| Crystal | Space group | Theory | Result |
|---|---|---|---|
| tetragonal Hf2FeAg | P4/mmm | r2SCAN | 5d-projected electron count per Hf site in the occupied bands 3.1; centroid of the occupied Hf 5d PDOS (E_F = 0) -2.26 eV; 3d-projected electron count per Fe site in the occupied bands 6.9; centroid of the occupied Fe 3d PDOS (E_F = 0) -1.94 eV; 4d-projected electron count per Ag site in the occupied bands 9.7; centroid of the occupied Ag 4d PDOS (E_F = 0) -5.51 eV |
| monoclinic Rb8Rh3O8 | C2/m | r2SCAN+rVV10 | average Bader volume of Rb 27.0 Å3; average Bader volume of Rh 27.2 Å3; average Bader volume of O 17.4 Å3 |